HSE predicts that CaGaN (P4/nmm) has a DOS near E_F (about ±0.2 eV) of 0.116 states/eV per atom.
AM05+SOC predicts that RaCd2Bi2 (P-3m1) has a DOS near E_F (about ±0.2 eV) of 0.090 states/eV per atom.
WC predicts that BaAgIn2 (R3m) has a DOS near E_F (about ±0.2 eV) of 0.503 states/eV per atom and an average electron speed at the Fermi level of 5.667 10⁵ m/s.
TM predicts that AuAg2Zn (I-4m2) (on the lattice of AuCu2Zn) has a DOS near E_F (about ±0.2 eV) of 0.255 states/eV per atom and an average electron speed at the Fermi level of 12.56 10⁵ m/s.
r²SCAN predicts that MgRuSn (Pmmm) has a DOS near E_F (about ±0.2 eV) of 0.433 states/eV per atom and an average electron speed at the Fermi level of 6.959 10⁵ m/s.
revTPSS predicts that Nb2WMo3 (Cmm2) has a DOS near E_F (about ±0.2 eV) of 0.575 states/eV per atom.
TPSS predicts that AlHf4N4 (I4/m) (on the lattice of ScHf4N4) has a DOS near E_F (about ±0.2 eV) of 0.390 states/eV per atom.
r²SCAN-L predicts that CaRu2GeAs (I4mm) (+0.5% biaxial strain in the (100) plane) has a DOS near E_F (about ±0.2 eV) of 0.558 states/eV per atom, an E_strain of 0.293 meV atom⁻¹ and an average in-plane stress (tensile positive) of 0.861 GPa.